When a neutral germanium-on-rhodium antisite in GeRhY (No. 62) (24 atoms/cell) is calculated with r2SCAN+D3(BJ), the DOS near E_F (about ±0.4 eV) is 0.504 states/eV per atom. We ran rVV10 on tetragonal perovskite O3SnTi (No. 99) and found that its unit cell dimension a is 3.841 Å and its c lattice constant is 4.641 Å. When a two-dimensional (2D) nanosheet of CoS2O6F2 (cobalt(II) fluorosulfate) (No. 147) (1 monolayer) is calculated with HSE06 hybrid DFT, the ionisation energy is 8.21 eV. When a palladium dopant on a copper site (site 3 of 3) in Cu9Hf2Sc (No. 12) (on 1 of 27 sublattice sites) is calculated with DFT (PBEsol), the DOS near E_F (about ±0.4 eV) is 0.795 states/eV per atom. We ran vdW-DF2 on Mo4TaW2(110) (No. 107) (film 11.1 angstroms in thickness) and found that its E_vac − E_F is 4.83 eV. We ran MACE-MPA-0 (machine-learned potential) on tetragonal MnRh2Sb and found that its incompressibility is 174 GPa. When a cobalt dopant on an iridium site in AuIr2Ti2 (No. 127) (on 1 of 12 sublattice sites) is calculated with DFT (PBEsol), the DOS near E_F (about ±0.4 eV) is 0.613 states/eV per atom. We ran PBEsol+U on a nickel dopant on a zinc site in zinc metagermanate ilmenite (on 1 of 8 sublattice sites) and found that its total spin magnetic moment of the cell is 1.999 Bohr magnetons and its highest spin moment of any atom is 1.800 Bohr magnetons. We ran MS-B86bl on MnNb6Rh (No. 200) and found that its DOS near E_F (about ±0.4 eV) is 0.877 states/eV per atom. We ran r2SCAN+D3(BJ) on a neutral vacancy on the barium sublattice (site 1 of 2) in As2Ba3P (No. 189) (36 atoms/cell) and found that its total spin magnetic moment of the cell is 2 Bohr magnetons and its highest spin moment of any atom is 0.169 Bohr magnetons. We ran HSE12s on a two-dimensional (2D) nanosheet of Br7Nb3S (No. 156) (1 monolayer) and found that its computed energy band gap is 1.64 eV. When AlGeMo (No. 42) is calculated with PBEsol+DMFT, the computed energy band gap is 0.00 eV. We ran optB88-vdW on Ge2LaNiPd(100) (No. 129) (film 8.4 angstroms in thickness) and found that its computed energy band gap is 0.00 eV. We ran HSE06 hybrid DFT on an arsenic dopant on a cadmium site in B1 cadmium selenide (on 1 of 16 sublattice sites) (remark: doubtful: it includes the strain energy of another functional's geometry) and found that its substitution energy is 1.62 eV. When Pt4Ta3V (No. 42) is calculated with HSE06 hybrid DFT, the DOS near E_F (about ±0.4 eV) is 0.395 states/eV per atom, the spin polarization near the Fermi level is -31.46 %, the highest spin moment of any atom is 1.757 Bohr magnetons and the formation energy referenced to the Pmma phases of VPt and TaPt is -99.68 meV per atom. When Cu2Ge3O8(100) (No. 12) (film 9.6 angstroms in thickness) is calculated with r2SCAN+D3(BJ)-ATM (remark: not the ground state), the highest spin moment of any atom is 0.706 Bohr magnetons.